Computed values

formula & space group & system & theory & remark & E_vac − EF [eV] \\
\hline
YFe4Ge2 & - & thin (100)-oriented layer, approximately 7 Å thick, with Pb on the outermost Ge sites & PBEsol & - & 4.2 \\
InSn2Te4 & No. 122 & (1 1 0) surface plane, 3.7-Å-thick slab & MS-PBEl & - & 5.1 \\
V2Sn & I4/mmm & (101) surface, 12.1 Å film & r²SCAN & - & 3.4 \\
La4CuZn & P4/mmm & (110) surface, 7.9 Å film & HSE12 & - & 2.8 \\
VPt2S3Se3 & Cm & sheet, 2 layers & rev-vdW-DF2 & doubtful & 5.0 \\
RhZn2Ga & No. 11 & (0 1 0) surface plane, 8.3-Å-thick slab & PBEsol & - & 4.7 \\
Fe4IrAl5 & - & (110) film, about 8 Å thick, with In for the outermost Al & LDA & - & 4.2 \\
LaZnGa3 & - & (100) film, about 9 Å thick, with Tl for the outermost Ga & MVS & - & 3.9 \\
TiV3 & P4/nmm & (100) surface, 4.5 Å film & LDA & - & 3.8 \\
Ti2Si & No. 140 & (1 0 0) surface plane, 9.1-Å-thick slab & HSE12s & - & 2.8 \\
Au3InGaSb & P21/m & (100) surface, 7.7 Å film & rev-vdW-DF2 & doubtful & 4.5 \\
Mg2NiSi & No. 194 & (10-10) surface plane, 10.6-Å-thick slab & HSE12s & - & 3.4 \\
Zr4NiBi2 & No. 140 & (1 0 1) surface plane, 6.9-Å-thick slab & HSE06 & - & 3.4 \\
LaPtPdIn & No. 187 & (11-20) surface plane, 6.9-Å-thick slab & r2SCAN+SOC & - & 3.5 \\
Ba2AgSi & R3m & (11-20) surface, 9.1 Å film & PBEsol & - & 2.6 \\
Mg3Y4Bi & No. 166 & (11-20) surface plane, 8.0-Å-thick slab & HSE12s & - & 3.6 \\